Calculated properties

Task: estimate the PBEsol result for Au1 Mo1 [Pmmn, orthorhombic].
Answer: electronic DOS in a window of about ±0.2 eV centered on the Fermi energy 0.648 states/eV per atom and mean carrier speed at the Fermi energy 4.283 10⁵ m/s

Q: What does rMS-RPBEl give for Pd2 Sr1 Zr1 [P4/mmm, tetragonal] (under biaxial strain of -1% in the (001) plane)?
A: The electronic DOS in a window of about ±0.2 eV centered on the Fermi energy is 0.642 states/eV per atom, the mean carrier speed at the Fermi energy is 4.187 10⁵ m/s, the energy relative to the unstrained structure is 2.157 meV per atom and the mean in-plane stress σ∥ (positive = tensile) is -1.396 GPa.

Task: estimate the WC result for In1 O2 Ti4 Zn1 [P-6m2, hexagonal] (under biaxial strain of +2.4% in the (10-10) plane).
Answer: electronic DOS in a window of about ±0.2 eV centered on the Fermi energy 0.733 states/eV per atom

Q: What does LDA give for Al1 Bi3 Te6 [R3m, rhombohedral]?
A: The electronic DOS in a window of about ±0.2 eV centered on the Fermi energy is 0.039 states/eV per atom, the VRH shear modulus G is 16.37 GPa, the E_VRH is 43.06 GPa, the C11 is 67.34 GPa, the C12 is 34.62 GPa and the C13 is 26.80 GPa.

Q: What does TM give for RuSi2 [I4/mcm]?
A: The electronic DOS in a window of about ±0.2 eV centered on the Fermi energy is 0.426 states/eV per atom.

Task: estimate the HSE06 result for Si5C3 [R3m] (+2% uniaxial strain along [0001], other dimensions held).
Answer: electronic DOS in a window of about ±0.2 eV centered on the Fermi energy 0.153 states/eV per atom, energy relative to the unstrained structure 7.091 meV per atom and uniaxial stress (tension positive) 8.548 GPa

Task: estimate the sX-LDA result for Au1 Ca1 Sb1 [P63mc, hexagonal] (+2.4% strain applied along the [1-100] axis).
Answer: electronic DOS in a window of about ±0.2 eV centered on the Fermi energy 0.035 states/eV per atom

Task: estimate the HSE06 result for Mg4TaO5 [I4/m].
Answer: electronic DOS in a window of about ±0.2 eV centered on the Fermi energy 0.197 states/eV per atom

Task: estimate the r2SCAN+rVV10+SOC result for N1 Ta1 Zr1 [P4/nmm, tetragonal].
Answer: electronic DOS in a window of about ±0.2 eV centered on the Fermi energy 0.445 states/eV per atom

Q: What does rSCAN give for Pt1 Se1 [R3m, rhombohedral] (remark: doubtful)?
A: The electronic DOS in a window of about ±0.2 eV centered on the Fermi energy is 0.442 states/eV per atom.

Task: estimate the LDA result for Al2 Ca1 Zn1 [R-3m, rhombohedral].
Answer: electronic DOS in a window of about ±0.2 eV centered on the Fermi energy 0.406 states/eV per atom and mean carrier speed at the Fermi energy 6.682 10⁵ m/s

Task: estimate the PBEsol result for Rh2 W1 [Cmcm, orthorhombic].
Answer: electronic DOS in a window of about ±0.2 eV centered on the Fermi energy 0.645 states/eV per atom, VRH shear modulus G 160.3 GPa, E_VRH 411.9 GPa, VRH Poisson's ratio 0.285, longitudinal sound speed in the polycrystalline material 5.897 km/s and polycrystalline shear wave velocity 3.235 km/s

Q: What does LDA give for Ir1 Mn1 Rh1 Sn1 [Pmmm, orthorhombic] (remark: not the ground state)?
A: The electronic DOS in a window of about ±0.2 eV centered on the Fermi energy is 0.678 states/eV per atom, the mean carrier speed at the Fermi energy is 3.209 10⁵ m/s, the DOS spin polarization near EF is 30.96 % and the maximum atom-resolved spin moment is 3.408 Bohr magnetons.

Q: What does MS-B86bl give for Ca1 Ir2 O6 [P-31m, trigonal]?
A: The electronic DOS in a window of about ±0.2 eV centered on the Fermi energy is 0.607 states/eV per atom, the DOS spin polarization near EF is 63.24 % and the maximum atom-resolved spin moment is 0.577 Bohr magnetons.

Task: estimate the PBEsol result for Er2BiTe [R-3m] (at 4.5 GPa) (remark: doubtful).
Answer: electronic DOS in a window of about ±0.2 eV centered on the Fermi energy 3.682 states/eV per atom

Q: What does BEEF-vdW give for Al1 Cu1 Ti2 [Pmmm, orthorhombic]?
A: The electronic DOS in a window of about ±0.2 eV centered on the Fermi energy is 1.060 states/eV per atom and the mean carrier speed at the Fermi energy is 2.909 10⁵ m/s.

Q: What does vdW-DF2 give for BiFeO3 [R-3c]?
A: The electronic DOS in a window of about ±0.2 eV centered on the Fermi energy is 0.711 states/eV per atom, the DOS spin polarization near EF is -64.17 % and the maximum atom-resolved spin moment is 2.852 Bohr magnetons.
In the lab, BiFeO3 (R3c) shows an ordered moment of 3.8 μB (for Fe, approximate).

Task: estimate the PBEsol result for As2 B3 In1 P2 [P3m1, trigonal].
Answer: electronic DOS in a window of about ±0.2 eV centered on the Fermi energy 0.166 states/eV per atom, C11 213.5 GPa, C12 73.57 GPa, C13 7.68 GPa, C33 93.98 GPa and C44 -12.87 GPa

Task: estimate the r²SCAN result for C4 Ge1 Mo1 W2 [P3m1, trigonal] (under biaxial strain of +0.5% in the (11-20) plane).
Answer: electronic DOS in a window of about ±0.2 eV centered on the Fermi energy 0.480 states/eV per atom, energy relative to the unstrained structure 0.649 meV per atom and mean in-plane stress σ∥ (positive = tensile) 1.726 GPa

Task: estimate the optB86b-vdW result for Ga4 S1 Se3 Te2 [R3m, rhombohedral].
Answer: electronic DOS in a window of about ±0.2 eV centered on the Fermi energy 0.278 states/eV per atom

Q: What does BEEF-vdW give for AgSbSn [I4mm]?
A: The electronic DOS in a window of about ±0.2 eV centered on the Fermi energy is 0.465 states/eV per atom.

Task: estimate the r2SCAN+rVV10+SOC result for TaIr5 [Cmmm] (+0.75% biaxial strain in the (001) plane).
Answer: electronic DOS in a window of about ±0.2 eV centered on the Fermi energy 0.565 states/eV per atom, energy relative to the unstrained structure 3.041 meV per atom and mean in-plane stress σ∥ (positive = tensile) 4.506 GPa

Q: What does HISS give for WP2 [Cmc21] (-2% biaxial strain in the (001) plane)?
A: The electronic DOS in a window of about ±0.2 eV centered on the Fermi energy is 0.115 states/eV per atom, the energy relative to the unstrained structure is 17.71 meV per atom and the mean in-plane stress σ∥ (positive = tensile) is -10.08 GPa.

Q: What does HSE06 give for Al1 Cr2 Mn3 [P4/mmm, tetragonal] (under an applied pressure of 5 GPa)?
A: The electronic DOS in a window of about ±0.2 eV centered on the Fermi energy is 0.221 states/eV per atom.